Calculated properties

crystal & case & theory & remark & result \\
\hline
hydroxylated α-cristobalite SiO$_2$(101) with 4.9 single silanols per nm² & reaction O-V(NMe2)3* + H2O + H2O → O-V(NMe2)2(OH)* + HNMe2 + H2O (co-reactant's ligand exchange; following O-H* + V(NMe2)4 → O-V(NMe2)3* + HNMe2; the grafted V is bonded to one O of the surface), 1.63 nm² cell & transition-state theory on ωB97M-V//r2SCAN+rVV10 & r2SCAN+rVV10 missed its lab check on barriers; the products lie above the transition state; the reference surface isn't in its lowest form; the reference surface relaxed to a lower form & log10 of the rate coefficient in s⁻¹ for crossing the barrier out of the adsorbed state at 100 °C 5.9; log10 of the rate coefficient in s⁻¹ for crossing the barrier out of the adsorbed state at 200 °C 6.7; log10 of the rate coefficient in s⁻¹ for crossing the barrier out of the adsorbed state at 300 °C 7.2; log10 of the rate coefficient in s⁻¹ for crossing the barrier out of the adsorbed state at 400 °C 7.5 \\
bare p(2×2) reconstruction of Ge(100), dimers buckled & reaction AlMe2* → AlMe* + Me* (further dissociation; following AlMe3 → AlMe2* + Me*; the grafted Al is bonded to two Ge of the surface), 1.28 nm² cell & transition-state theory on RPBE//r2SCAN+rVV10 & not checked against measurements & log10(k/s⁻¹) at 100 °C 1.0; log10(k/s⁻¹) at 200 °C 3.4; log10(k/s⁻¹) at 300 °C 4.9; log10(k/s⁻¹) at 400 °C 6.0 \\
amorphous Si3N4 with 4.3 NH2 and 4.3 NH per nm² & reaction N-H* + SiH3(NiPr2) → N-SiH3* + HNiPr2 (first ligand exchange), 1.16 nm² cell & transition-state theory on r2SCAN+rVV10 & this method missed its lab check on barriers; its edge-sharing tetrahedra may be unusually reactive; one patch of a glass that a learned potential made & common logarithm of the rate coefficient in s⁻¹ for reaction from the adsorbed state at T = 100 °C -2.3; common logarithm of the rate coefficient in s⁻¹ for reaction from the adsorbed state at T = 200 °C 0.9; common logarithm of the rate coefficient in s⁻¹ for reaction from the adsorbed state at T = 300 °C 2.9; common logarithm of the rate coefficient in s⁻¹ for reaction from the adsorbed state at T = 400 °C 4.3 \\